First-principles data

Compound	System	Theory	Remark	Arrhenius Ea for molecular desorption at 250 °C [eV]	log10[k_des,mol (s⁻¹)] at 150 °C	log10[k_des,mol (s⁻¹)] at 250 °C	log10[k_des,mol (s⁻¹)] at 350 °C	log10[k_des,mol (s⁻¹)] at 450 °C
Si(100)-(2×1), with one H on each dimer atom, carrying the product of Si-H* + Ru(cymene)(chd) → Si-Ru(cymene)(chd·H)*	H2 adsorbed, 1.18 nm² cell	transition-state theory on ωB97M-V//r²SCAN+rVV10	not checked against measurements; the precursor's own reaction is doubtful	0.00	11.9	11.9	11.9	11.9